Task: estimate the PBEsol on HSE06 geometries result for a vanadium dopant on a gallium site in cubic GaAs (charge -1, spin 3/2, about C3v symmetry, nucleus: As with 4 Ga at 2.44 to 2.45 Å, 6.08 Å from the atom with the most spin, mean of 3 alike) (remark: the isotropic part lacks core polarization; in a test radical the isotropic part was over 25% off the all-electron value).
Answer: isotropic hyperfine coupling to arsenic-75 21.7 MHz and axial hyperfine interaction parameter b for ⁷⁵As (where A∥ = a + 2b) -0.28 MHz